Simulation summary

When Hg5Se2Te3 [Cm] is calculated with PET-OMAD-S (machine-learned potential), the bulk modulus K is 43 GPa.
When SrAl4 [I4/mmm] (+0.8% biaxial strain in the (100) plane) is calculated with DFT (LDA), the theoretical band gap E_g is 0.0 eV.